DFT results

- Sr₃Au₄Si₂ (#12): DFT-r2SCAN average volume per atom 25.0 Å³/atom
- AgGaSn (#44): DFT-HSE06 calculated energy band gap 0.00 eV
- C₁₅H₁₅FN₂O₃ (#2): r2SCAN+rVV10 energy above the convex hull 196 meV atom⁻¹, cohesive energy Ec 5.01 eV/atom, crystallographic density Dx 1.49 g cm⁻³
- LaAg₃Ga (#8): DFT-r2SCAN shear elastic modulus 14.8 GPa, tensile modulus 41.4 GPa, Poisson's ratio 0.40, crystallographic density Dx 8.19 g cm⁻³, bulk modulus B 64.4 GPa, universal anisotropy index (5G_V/GR + KV/KR − 6) 7.2
- Hf₆RuSn₂ (#189): DFT-r2SCAN density of states at the Fermi energy 0.81 per eV per atom
- NaVWO6 (Cm): DFT-r2SCAN magnitude of CQ(V) 5.19 MHz, highest zero-field quadrupole resonance frequency of the V nuclei 1.10 MHz, W-site Vzz -15.9 ×10²¹ V/m², quadrupole asymmetry parameter for tungsten 0.71
- Ce₂Rh₆P (#225): DFT-r2SCAN nearest-neighbour Rh–P distance 2.23 angstrom, nearest-neighbour Ce–Rh distance 2.98 angstrom
- SrMgZn2 (Pnma): DFT-r2SCAN ρλ figure of merit along the worst transport axis 24.4 ×10⁻¹⁶ Ω m²
- Mg3FeO4 (P21/m): r2SCAN+U Curie–Weiss θ -62 K
- Ca₃Zn₂Ge₂ (#12): DFT-r2SCAN magnitude of CQ(Ge) 68.6 MHz, highest zero-field quadrupole resonance frequency of the Ge nuclei 11.4 MHz
- Ba₂ThPoO₆ (#148): r2SCAN shifted to the HSE06 gap static index of refraction (electronic only) 2.14, ion-clamped dielectric constant 4.59, real part of the complex refractive index at 589 nm 2.21, Δn(λ → ∞) 0.034, refractive-index anisotropy at 589 nm 0.032, Abbe number Vd 23
- Nb₃Se₃S (#176): DFT-r2SCAN mean Bader basin volume V_Bader of Nb 14.0 Å³, mean Bader basin volume V_Bader of Se 26.3 Å³, mean Bader basin volume V_Bader of S 19.5 Å³